monoclinic ZrTi2Nb6 [C2/m, no. 12], (010) surface plane, 4.6 Å film / HSE06 (remark: doubtful: it includes the strain energy of another functional's geometry) / surface formation energy 2.00 J/m^2
monoclinic LiMnF4 [P2_1/c, no. 14], (010) surface plane, 7.0 Å film / r²SCAN / surface formation energy 0.45 J/m^2
hexagonal Hf2AsP [P6_3/mmc, no. 194], (11-20) surface plane, 5.5 Å film / LDA (remark: doubtful: it includes the strain energy of another functional's geometry) / surface formation energy 2.08 J/m^2
tetragonal YNiSiN [P4/nmm, no. 129], (100) surface plane, 9.0 Å film / LDA (remark: doubtful: it includes the strain energy of another functional's geometry) / surface formation energy 1.97 J/m^2
tetragonal CaRuIrSi2 [I-4m2, no. 119], (100) surface plane, 6.2 Å film / r²SCAN / surface formation energy 2.08 J/m^2
rhombohedral Mg2Cd3S3Se2 [R3m, no. 160], (11-20) surface plane, 4.1 Å film / PBEsol / surface formation energy 0.38 J/m^2
BaScAuS3 [P21/m], (010) surface, 3.9 Å film / HISS (remark: doubtful: it includes the strain energy of another functional's geometry) / surface formation energy 0.34 J/m^2
cubic MoO2 (molybdenum dioxide) [Fm-3m, no. 225], (111) surface plane, 8.5 Å film / MACE-MPA-0 (machine-learned potential) / surface formation energy 0.65 J/m^2
cubic RuSn [Pm-3m, no. 221], (110) surface plane, 9.0 Å film / r2SCAN+SOC / surface formation energy 1.08 J/m^2
orthorhombic NbCo [Pnma, no. 62], (010) surface plane, 4.0 Å film / r2SCAN+rVV10 / surface formation energy 2.81 J/m^2
tetragonal Mg4ZnIn5 [P4/mmm, no. 123], (110) surface plane, 6.7 Å film / HSE06 (remark: doubtful: it includes the strain energy of another functional's geometry) / surface formation energy 0.62 J/m^2
cubic TiMnFeCo [F-43m, no. 216], (110) surface plane, 4.0 Å film / r²SCAN (remark: doubtful) / surface formation energy 2.19 J/m^2
rhombohedral NbMo3 [R-3m, no. 166], (0001) surface plane, 4.6 Å film / r²SCAN / surface formation energy 3.07 J/m^2
tetragonal TiAgZnIn [P4mm, no. 99], (110) surface plane, 6.3 Å film / PBEsol / surface formation energy 1.29 J/m^2
Mo8Ru [I4/mmm], (110) surface, 13.2 Å film / r²SCAN / surface formation energy 3.08 J/m^2
LaSc2Al3 [P4/mmm], (110) surface, 9.8 Å film / mBEEF (remark: doubtful: it includes the strain energy of another functional's geometry) / surface formation energy 1.01 J/m^2
monoclinic Ba2PdGa2 [C2/m, no. 12], (010) surface plane, 8.6 Å film / PBEsol / surface formation energy 0.67 J/m^2
monoclinic Mg4CuGa [C2/c, no. 15], (001) surface plane, 7.2 Å film / r²SCAN / surface formation energy 0.94 J/m^2
cubic VRuIrGa [F-43m, no. 216], (110) surface plane, 6.4 Å film / PBEsol / surface formation energy 2.12 J/m^2
tetragonal ErRu2Si2 [I4/mmm, no. 139], (100) surface plane, 8.3 Å film / PBEsol / surface formation energy 2.35 J/m^2
orthorhombic Ga3NP2 [Imm2, no. 44], (010) surface plane, 10.9 Å film / r²SCAN / surface formation energy 0.90 J/m^2
Co3Ni2Si5 [P4/mmm], (110) surface, 7.9 Å film / PBEsol / surface formation energy 0.98 J/m^2
rhombohedral Rh2Cu2Zn3 [R-3m, no. 166], (0001) surface plane, 6.0 Å film / MS-PBEl (remark: doubtful: it includes the strain energy of another functional's geometry) / surface formation energy 1.48 J/m^2
trigonal CoPdSb2 [P-3m1, no. 164], (10-10) surface plane, 17.1 Å film / r²SCAN / surface formation energy 0.91 J/m^2
tetragonal Ba5CaMg4 [P4/mmm, no. 123], (110) surface plane, 12.2 Å film / AM05 (remark: doubtful: it includes the strain energy of another functional's geometry) / surface formation energy 0.58 J/m^2
ScPd [Cmcm], (110) surface, 9.4 Å film / r²SCAN / surface formation energy 1.51 J/m^2
HfNb2VC4 [I4/mmm], (100) surface, 8.9 Å film / r²SCAN / surface formation energy 1.43 J/m^2
orthorhombic ScHfAg [Pnma, no. 62], (001) surface plane, 12.0 Å film / r2SCAN+SOC / surface formation energy 2.18 J/m^2
Tb2Co2Al [Immm], (100) surface, 4.0 Å film / PBEsol / surface formation energy 1.42 J/m^2
Sc6SiSe5 [C2/m], (010) surface, 5.7 Å film / SevenNet-l3i5 (machine-learned potential) / surface formation energy 0.70 J/m^2
rhombohedral TlO3Cl [R3m, no. 160], (11-20) surface plane, 6.0 Å film / GAM (remark: doubtful: it includes the strain energy of another functional's geometry) / surface formation energy 0.11 J/m^2
orthorhombic CrRu2 [Pnma, no. 62], (100) surface plane, 7.7 Å film / PET-OMat-S (machine-learned potential) / surface formation energy 2.81 J/m^2